compound; symmetry; case; expt.; functional; E_vac − E_CBM [eV]
Te; R-3; (10-11) surface, ending in Te over Te, Te, Te and Te, from the bulk band edges; Te (P3121): electron affinity = 4.6 eV; r2SCAN+rVV10; 4.30
Ba(N3)2; P21/m; (001) surface, ending in N over N, N and Ba, from the bulk band edges; -; HSE; 1.60
K2Be(SeO4)2·2H2O; P21/c; (011) surface, ending in OH over O, from the bulk band edges; -; HSE; 2.21
monoclinic SnI₂ (tin diiodide); C2/m; (100) surface plane, top layer a half-occupied layer of Sn, then I, from the bulk band edges; -; r2SCAN+rVV10; 3.51